Formula & System & Functional & Remark & Result \\
\hline
non-crystalline TiO$_{2}$ with 4.1 surface OH groups per square nanometer & MoO2Cl2 adsorbed on a full inhibitor layer of ethanol (bound by EtOH + OH* → C2H5O* + H2O; 4.1 per nm²), cell footprint 1.46 nm², gas pressure set to 10 Pa & transition-state theory on ωB97M-V//r²SCAN+rVV10 & not checked against measurements; one patch of a glass that a learned potential made; with estimated vibrations & log10(equilibrium coverage) of the molecularly adsorbed species at 400 °C, as a fraction of sites and with reactions neglected -6.4 \\
amorphous HfO2 with 6.7 OH per nm² & tetrakis(dimethylamido)hafnium adsorbed on a full inhibitor layer of acetylacetone (enol) (bound by Hacac + OH* → C5H7O2* + H2O; 3.3 per nm²), less one molecule per cell,, 1.19 nm² cell, gas at 10 Pa & transition-state theory on r²SCAN+rVV10 & not checked against measurements; one patch of a glass that a learned potential made; with estimated vibrations & log10(equilibrium coverage) of the molecularly adsorbed species at 250 °C, as a fraction of sites and with reactions neglected -8.8 \\
non-crystalline SiO$_{2}$ with 4.1 surface OH groups per square nanometer & HfCl4 adsorbed on a full inhibitor layer of bis(dimethylamino)dimethylsilane (bound by SiMe2(NMe2)2 + H* → SiC4H12N* + C2H7N; 2.1 per nm²), cell footprint 1.45 nm², gas pressure set to 10 Pa & transition-state theory on r²SCAN+rVV10 & not checked against measurements; one patch of a glass that a learned potential made; the slab has a lower form; with estimated vibrations & log10(equilibrium coverage) of the molecularly adsorbed species at 250 °C, as a fraction of sites and with reactions neglected -3.2 \\
bare Ru(0001) & (cyclopentadienyl)trimethoxohafnium adsorbed on a full inhibitor layer of (dimethylamino)trimethylsilane (bound by SiMe3(NMe2) → SiC5H14N* + ½ H2; 1.9 per nm²), 1.57 nm² cell, gas at 10 Pa & transition-state theory on optB88-vdW//r²SCAN+rVV10 & not checked against measurements; with estimated vibrations & log10(equilibrium coverage) of the molecularly adsorbed species at 250 °C, as a fraction of sites and with reactions neglected -8.4 \\
clean (110) facet of Mo & MoCl5 adsorbed on a full inhibitor layer of pinacolborane (bound by HBpin → BC6H12O2* + ½ H2; 2.6 per nm²), cell footprint 1.54 nm², gas pressure set to 10 Pa & transition-state theory on optB88-vdW//r²SCAN+rVV10 & not checked against measurements; each molecule is taken to wait as the bound ion; the adsorbed precursor is ionized, so this holds only at about one per cell; with estimated vibrations & log10(equilibrium coverage) of the molecularly adsorbed species at 400 °C, as a fraction of sites and with reactions neglected 0.0 \\
clean (110) facet of W & (cyclopentadienyl)tris(dimethylamido)hafnium adsorbed on a full inhibitor layer of hexanethiol (bound by HexSH → C6H13S* + ½ H2; 6.1 per nm²), less one molecule per cell,, cell footprint 1.48 nm², gas pressure set to 10 Pa & transition-state theory on r²SCAN+rVV10 & not checked against measurements; the reference layer relaxed to a lower form; with estimated vibrations & log10(equilibrium coverage) of the molecularly adsorbed species at 250 °C, as a fraction of sites and with reactions neglected -8.7 \\
clean (111) facet of Cu & tris(dimethylamino)(methyl)silane adsorbed, cell footprint 0.88 nm², gas pressure set to 10 Pa & transition-state theory on r²SCAN+rVV10 & - & log10(equilibrium coverage) of the molecularly adsorbed species at 250 °C, as a fraction of sites and with reactions neglected -7.3 \\
non-crystalline Al$_{2}$O$_{3}$ with 7.2 surface OH groups per square nanometer & bis(ethylbenzene)molybdenum adsorbed on a full inhibitor layer of bis(dimethylamino)dimethylsilane (bound by SiMe2(NMe2)2 + H* → SiC4H12N* + C2H7N; 1.8 per nm²), less one molecule per cell,, cell footprint 1.11 nm², gas pressure set to 10 Pa & transition-state theory on optB88-vdW//r²SCAN+rVV10 & not checked against measurements; crowded by its periodic images; one patch of a glass that a learned potential made; the slab has a lower form; with estimated vibrations & log10(equilibrium coverage) of the molecularly adsorbed species at 250 °C, as a fraction of sites and with reactions neglected -0.2 \\
amorphous Si$_{3}$N$_{4}$ film surface with NH$_{2}$ and NH site densities of 4.3 and 4.3 nm⁻², respectively & (cyclopentadienyl)tris(dimethylamido)hafnium adsorbed on a full inhibitor layer of methanesulfonic acid (bound by MeSO3H + NH2* → CH3SO3* + NH3; 3.4 per nm²), cell footprint 1.16 nm², gas pressure set to 10 Pa & transition-state theory on ωB97M-V//r²SCAN+rVV10 & not checked against measurements; one patch of a glass that a learned potential made; the slab has a lower form; with estimated vibrations & log10(equilibrium coverage) of the molecularly adsorbed species at 250 °C, as a fraction of sites and with reactions neglected -7.3 \\
clean TiN(100) & bis(tert-butylimido)bis(dimethylamido)molybdenum adsorbed on a full inhibitor layer of ethanol (bound by EtOH → C2H5O* + ½ H2; 6.7 per nm²), less one molecule per cell,, cell footprint 1.78 nm², gas pressure set to 10 Pa & transition-state theory on rev-vdW-DF2//r²SCAN+rVV10 & not checked against measurements; with estimated vibrations & log10(equilibrium coverage) of the molecularly adsorbed species at 250 °C, as a fraction of sites and with reactions neglected -11.3 \\
clean C54-TiSi$_{2}$(001) surface & MoCl5 adsorbed on a full inhibitor layer of pyridine (bound by pyridine → C5H4N* + H*; 3.8 per nm²), cell footprint 1.57 nm², gas pressure set to 10 Pa & transition-state theory on rev-vdW-DF2//r²SCAN+rVV10 & not checked against measurements; the slab has a lower form; with estimated vibrations & log10(equilibrium coverage) of the molecularly adsorbed species at 400 °C, as a fraction of sites and with reactions neglected -0.1 \\
H-passivated Si(100)-2×1 with each dimer atom bonded to one H & (1,3-cyclohexadiene)(p-cymene)ruthenium adsorbed, cell footprint 1.18 nm², gas pressure set to 10 Pa & transition-state theory on HSE06-D3(BJ)//r²SCAN+rVV10 & not checked against measurements; crowded by its periodic images & log10(equilibrium coverage) of the molecularly adsorbed species at 250 °C, as a fraction of sites and with reactions neglected -6.2 \\